Calculated properties

r2SCAN+rVV10 gives the etch step (*O)3SiCl + Cl2(g) → (*O)2SiCl2 + *OCl (Cl2 breaking the Si-O back bond) on α-cristobalite SiO$_{2}$(101) with a surface chlorine density of 4.9 nm⁻² (lateral cell size: 1.63 nm²) (remark: not checked against measurements) an initial-state adsorption energy E$_{ad}$ (negative for binding) of -0.27 eV, an energy of the product state with respect to the non-interacting reactants of 2.08 eV and a reaction energy ΔE at the best site identified (product minus isolated reactants) of 1.96 eV.
ωB97M-V/SMD//B3LYP-D4 gives the first transition state for breaking the Hf-N bond of the cluster HfF$_{3}$-NH$_{2}$ (modelling the oxidised surface of hafnium nitride) with H$_{3}$PO$_{4}$ in water (3 further explicit waters, etchant at 1 mol/L, a path on which the metal first binds the new group; at this point: Hf-O forms) a Hf(central)–N(leaving) Wiberg index of 0.42, an IAO net charge q(Hf) of the central atom of 1.85 e, a net atomic charge of the leaving N from IAO population analysis of -0.77 e and a Wiberg bond index of the forming Hf–O bond of 0.12.
r2SCAN+rVV10 gives a surface Si atom (bonded to 3 Ge, and to C of the adsorbate; 0.4 Å below the adsorbate-free surface's top heavy atom) beside reacted GaMe3 (split into C2H6Ga (on Ge) and CH3 (on Si)) on bare Si$_{0.5}$Ge$_{0.5}$(100) in the p(2×2) buckled-dimer reconstruction (surface coverage 0.82 nm⁻²) (remark: one random arrangement of the alloy; other products may be lower) a shortest Si–Ge bond length of 2.40 Å, a longest Si–Ge bond of 2.45 Å and a r(Si_surf–C_ads) of 1.88 Å.
optB88-vdW//rev-vdW-DF2 gives the Co(CO)$_{3}$(NO)* → Co(CO)$_{2}$(NO)* + CO* step on a mixed Al/Co-terminated CoAl(110) slab carrying 4.4 co-adsorbed H per nm² (periodic surface cell of 0.91 square nanometres) (remark: the same calculation in rev-vdW-DF2 missed its lab check on clean surfaces' barriers) an activation energy from the adsorbed reactant of 0.31 eV, an E$_{TS}$ relative to the gas-phase reactant of -2.59 eV and a ΔE$_{TS}$ relative to the clean surface (gas-phase reference for both) of 0.06 eV.
r2SCAN ΔSCF on r2SCAN+rVV10 geometries gives a C atom (bonded to 2 H, N and C; C-N 1.50 Å, C-C 1.52 Å; one of 2 alike) of intact adsorbed Hf(NEtMe)4 on clean Si(100)-p(2×2) with buckled dimers (surface coverage 0.42 nm⁻²) (remark: its lab check passed, but had no case like this) a C 1s core ionization energy (relative to the vacuum level of the surface with no adsorbate, calibrated using one experimental peak) of 290.91 eV.
B3LYP-D4/C-PCM gives the second transition structure for HO$_{2}$⁻ oxidation of the Si-Ge bond in water, Si(OH)$_{2}$F-GeH$_{3}$ cluster representing SiGe (3 further explicit waters, etchant at 1 mol/L, multistep oxidation; at this point: Ge-O forms, Si-Ge breaks and O-O breaks) an interatomic distance r(Si-Ge) for the bond to the departing group of 2.537 Å and an imaginary frequency (absolute value) of 437 cm-1.
rev-vdW-DF2//r2SCAN+rVV10 predicts that Zr(NMe2)4 adsorbed on bare wurtzite ZnO(10-10) (coverage 0.54 per nm², intact) (remark: not checked against measurements) has an E$_{ad}$ (negative values indicate attraction to the surface) of -3.49 eV.
RPBE on r2SCAN geometries gives vanadium diffusing by the vacancy mechanism in hexagonal NbSi$_{2}$ [P6$_{2}$22] (substitutional on the Nb site, paired with V_Nb) (remark: not checked against measurements; an upper bound; activation energies built on it missed their lab check) an energy barrier for migration parallel to [001] of 4.70 eV, an upper-bound activation energy for migration in three dimensions of 4.80 eV and a highest saddle-point energy for solute jumps, relative to the most stable solute–vacancy pair of 4.18 eV.
ωB97X-D3(BJ) gives the gas-phase reaction HfCp2Cl2 + SiH(OSiH3)3 → HfHCpCl2 + Si(OSiH3)3(cyclo[CHCHCHCHCH]) (second reactant: a molecular model of a hydride; surface modeled: silica) an entropy change from separated reactants to the transition state on the singlet potential energy surface at 298 K and 1 bar of -216.9 J/(mol K) and a ΔZPVE from the separated reactants to the singlet TS of 0.4 kJ mol⁻¹.
DD-r2SCAN predicts that the complex formed by a substitutional Ca impurity at the Hf site and an interstitial F atom in baddeleyite-type HfO$_{2}$ (total magnetic moment 1 μB for q = -2 and 0 μB for q = -3, metastable configuration at q = -3) (remark: one charge is never the lowest (negative U)) has a total mass-weighted distortion ΔQ (-2/-3) of 3.42 amu^½ Å and a largest atomic displacement between the -2 and -3 charge states of 0.37 Å.
harmonic transition-state theory on r2SCAN+rVV10//rev-vdW-DF2 predicts that SiH$_{4}$* → SiH$_{3}$* + H* on Cl-precovered, Si-terminated NiSi$_{2}$(111) (7.8 Cl/nm²) (periodic surface cell of 1.15 square nanometres) (remark: the same calculation in rev-vdW-DF2 missed its lab check on clean surfaces' barriers; the surface itself rearranges; the layer rearranges into a higher form than its reference, and a lower one may exist) has a lg(k$_{fwd}$/s⁻¹) at 200 °C of -8.4, a lg(k$_{fwd}$/s⁻¹) at 300 °C of -5.0, a lg(k$_{fwd}$/s⁻¹) at 400 °C of -2.7, a log10(k$_{rev}$/s⁻¹) at 300 °C, per site at unit coverages of 6.4 and a log10(s$_{r}$) at 300 °C, with s$_{r}$ the reactive sticking coefficient without blocking by the layer of -17.2.
DD-r2SCAN predicts that a substitutional Ni impurity at the Zr site in monoclinic ZrO$_{2}$ (spin state with total moment 2 μB for defect charge -2 and 1 μB for defect charge -3) (remark: the host also self-traps holes; such values missed their lab check) has a vertical emission energy for radiative capture of a hole by the defect in charge state -3 of 4.33 eV.
DFT (r2SCAN) predicts that an O atom (bonded to 2 In and 3 Zn at 2.03 to 2.42 Å) in amorphous oxide of In and Zn in the atomic ratio 1:5 (pristine, quenched model 5) (remark: such values missed their lab check; a learned potential made the glass) has a ¹⁷O quadrupolar coupling constant C_Q of -1.70 MHz and an electric field gradient asymmetry parameter of 0.72.
PBEsol on HSE06 geometries predicts that the complex formed by a substitutional Ca impurity at the Al site and a substitutional Zr impurity at the Al site in sapphire (Al$_{2}$O$_{3}$) (charge +2, spin 1, about C1 symmetry, nucleus: Al with 6 O at 1.80 to 2.03 Å, 1.97 Å from the atom with the most spin, mean of 2 alike) (remark: the isotropic part lacks core polarization) has an a$_{iso}$(²⁷Al) of -6.46 MHz and a ²⁷Al dipolar hyperfine coupling b (A$_{∥}$ = a$_{iso}$ + 2b) of -0.31 MHz.
PBEsol on HSE06 geometries gives the complex formed by a substitutional F impurity at the O site and a substitutional N impurity at the O site in zircon-type ZrSiO$_{4}$ (charge -1, spin 1/2, about Cs symmetry, nucleus: Zr with 7 O at 2.15 to 2.32 Å and 1 F at 2.26 Å, with the most spin) (remark: hardly checked against measurements for such a metal; this charge is never the stable one; the orbital term is left out, and may be large; the isotropic part lacks core polarization) a Zr-91 spin-dipolar hyperfine constant A$_{dip}$ (A∥ = A$_{iso}$ + 2A_dip) of 20.1 MHz.
r2SCAN on HSE06 geometries gives a substitutional Ag impurity at the Ga site in hexagonal GaN (charge 0, spin 1, about Cs symmetry, nucleus: Ga with 4 N at 1.94 to 1.95 Å, 1.94 Å from the atom with the most spin, mean of 2 alike, the higher in axial coupling's size of 2 such) a ⁶⁹Ga quadrupole coupling constant of 7.22 MHz and a spin-up minus spin-down electron count in the atom's Voronoi cell of -0.001 electrons.
LAK ΔSCF on r2SCAN geometries gives an O atom (neighbours In at 2.12 Å (which has 5 O), In at 2.21 Å (5 O), In at 2.21 Å (6 O), In at 2.23 Å (6 O); 2.67 Å from the defect) at an O vacancy (charge 0; the missing O was bonded to 4 In; nearest metals In at 1.8 Å, In at 2.0 Å, In at 2.4 Å, In at 2.6 Å and In at 3.3 Å) in amorphous oxide of In and Ga in the atomic ratio 3:1 (remark: not checked against measurements; a learned potential made the glass; it may ionize in a larger cell) an O 1s XPS binding energy shift vs. the mean over O atoms in the defect-free film of -0.06 eV.
RPBE predicts that volume diffusion of indium in copper (remark: the same calculation in r2SCAN missed its lab check) has an activation energy for diffusion (including any defect formation energy) of 1.47 eV.
transition-state theory on rev-vdW-DF2 predicts that a single Sb adatom on bare TiN(111), ending in Ti (remark: the same calculation in r2SCAN+rVV10 missed its lab check on barriers; the search for paths was incomplete; the program warned about an electronic state; only a scale, as the barrier is under 3 kT) has a hopping rate per path in the easiest direction at 100 °C of 8.3e+10 s⁻¹, a hopping rate per path in the easiest direction at 250 °C of 1.8e+11 s⁻¹ and a hopping rate per path in the easiest direction at 400 °C of 2.8e+11 s⁻¹.
DD-RSH-CAM gives interstitial Pt in CuAu-ordered GaAlAs2 [P-4m2] (an ordered alloy) (remark: a lower state may be missing; a further charge may be stable; this method missed its lab check) a maximum stable charge state, q$_{max}$ of 1 e and a lowest thermodynamically stable charge state of 0.00 e.
binary-encounter-Bethe (BEB) theory on G0W0 levels//ωB97X-D3(BJ) predicts that gaseous Si(CF3) (name: (trifluoromethyl)silicon) (remark: not checked against measurements) has a ⟨σ$_{ion}$ v⟩ for Maxwellian electrons at kT_e = 2 eV of 2.8e-16 m³/s, a ⟨σ$_{ion}$ v⟩ for Maxwellian electrons at kT_e = 3 eV of 1.8e-15 m³/s, a ⟨σ$_{ion}$ v⟩ for Maxwellian electrons at kT_e = 5 eV of 1e-14 m³/s and a ⟨σ$_{ion}$ v⟩ for Maxwellian electrons at kT_e = 10 eV of 5.2e-14 m³/s.
LAK on r2SCAN geometries predicts that bulk AlAs (F-43m) in which Si substitutes for 6.25% of the Al (N_Si = 1.4×10²¹ cm⁻³) (neutral dopants on a regular lattice, r2SCAN cell of the dopant-free crystal, SOC off) (remark: the same calculation in HSE06 missed its lab check) has a calculated bandgap shift of the undoped host with the same number of added electrons and a uniform compensating background of -0.010 eV, a m*$_{opt}$ (undoped host + jellium, same electron concentration) of 0.461 m₀ and an unscreened plasma energy E$_{p}$ of the undoped host with an equal conduction-electron density on a uniform positive background of 2.02 eV.
r2SCAN-D4//ωB97X-D3(BJ) gives an intermediate complex in the ligand exchange RhF$_{6}$ + Al(C$_{2}$H$_{5}$)$_{3}$ → Rh(C$_{2}$H$_{5}$)F$_{5}$ + Al(C$_{2}$H$_{5}$)$_{2}$F in the gas phase (quartet, whose only reacting bonds are the old Rh-F and the new Al-F, off the path) (remark: not checked against measurements) an enthalpy relative to the separated reactants at 298 K of -460.4 kJ mol⁻¹.
PBEsol on r2SCAN geometries gives indium impurity atoms dissolved in cubic TiC [Fm$\bar{3}$m] (element-rich limits at μ$_{i}$ = μ$_{i}$(pure element) or where a vacancy formation energy reaches zero, other compounds neglected) (remark: the same calculation in r2SCAN missed its lab check) a Ti-rich equilibrium activation enthalpy of diffusion via V_C, with its most stable site as the zero of energy of 2.95 eV and an equilibrium E$_{a}$ for C-vacancy-assisted diffusion from the ground-state site, C-rich of 4.36 eV.